Computed values

HSE06 (relaxed in HSE06) predicts that one absorbed water molecule (undissociated or split into a hydroxyl pair) in an amorphous oxide with cation ratio In:Ga:Zn = 1:4:1 (at a site beside a void where it rests at charge 0 as two hydroxyls, with O bonded to Ga at 1.90 Å, Zn at 2.08 Å, In at 2.38 Å, and O bonded to Zn at 1.96 Å, Zn at 2.11 Å, In at 2.28 Å, Fermi level at the conduction band minimum, against water vapour) (remark: a learned potential made the glass; not checked against measurements, and a related check on crystals missed; without dispersion; one site in one model; includes a lasting rearrangement of the glass) has a formation energy (charge 0) of -0.53 eV.